Calculated properties

Crystal & System & Method & Remark & Result \\
\hline
the reaction Al(CH3CH(CH2)CH3)(N(CH3)2)* → Al(N(CH3)2)* + CH3CH(CH2)CH3* on Al-terminated Al3Ta(110) & - & rev-vdW-DF2 & this method puts whole depositions too far uphill & reaction energy with each species adsorbed separately 0.83 eV \\
amorphous Al2O3 with 7.2 OH per nm² & reaction Mo(CO)6 → Mo(CO)5* + CO at a full inhibitor layer of iodoethane (bound by EtI + H* → C2H5* + HI; 4.5 per nm²), 1.11 nm² cell, gas at 10 Pa & transition-state theory on optB88-vdW//r2SCAN+rVV10 & not checked against measurements; no saddle was found; one patch of a glass that a learned potential made; the products lie above the transition state; the slab has a lower form; with estimated vibrations & log10 of the net rate per site in s⁻¹ at 150 °C, for this reaction in the absence of competing ones -17.0; log10 of the net rate per site in s⁻¹ at 250 °C, for this reaction in the absence of competing ones -13.8; log10 of the net rate per site in s⁻¹ at 350 °C, for this reaction in the absence of competing ones -11.5 \\
gaseous B2H6 & name: diborane & PBE0-D3(BJ)//ωB97X-D3(BJ) & not checked against measurements; the ion is at best metastable & adiabatic electron affinity (AEA) for forming the rearranged anion -0.12 eV; VDE of the rearranged anion 3.01 eV \\
amorphous InGaZnO4 & In atom (bonded to 5 O; 3.18 Å from the defect) at an O vacancy holding one H (charge -1; as H on metal; the missing O was bonded to 1 In, 1 Ga and 1 Zn; nearest metals In at 1.8 Å, Zn at 1.9 Å, Ga at 2.1 Å, In at 2.7 Å and In at 3.5 Å) & r²SCAN & such values missed their lab check, which had only other elements; a learned potential made the glass; it may ionize in a larger cell; metals trap two of the electrons, and in HSE06 such forms are almost never as stable as charge +1 & nuclear quadrupole interaction constant C_Q(¹¹⁵In) -155 MHz; asymmetry η_Q of the quadrupole coupling tensor 0.45 \\
CHNH2* → CNH2* + H* on Al/Rh-terminated RhAl(110) & - & optB88-vdW//rev-vdW-DF2 & not checked against measurements & reaction energy with each species adsorbed separately -0.10 eV \\
D019 trititanium aluminide & - & RPBE//rev-vdW-DF2 & - & harmonic formation enthalpy at 298 K -0.274 eV per atom \\
aqueous-phase hydrolytic Si–Cl bond scission facilitated by HF in the Si(SiH3)3–Cl cluster representing a halogen-etched Si surface & 3 further explicit waters, etchant at 1 mol/L, associative path & r2SCAN-D4/SMD//B3LYP-D4 & this method missed its lab check; the vibrations don't confirm a saddle & first transition-state free energy referenced to the reactants at infinite separation (silicon–oxygen bond formation, 25 °C) 39.5 kJ/mol \\
SiF3N(CH3)2 adsorbed on the Si-terminated NbSi2(10-12) surface & - & rev-vdW-DF2 & this method missed its lab check & adsorption energy (negative values indicate binding) -0.57 eV; formation energy with gas-phase CH4, NH3, SiH4, HF and H2 molecules as reference -3.14 eV \\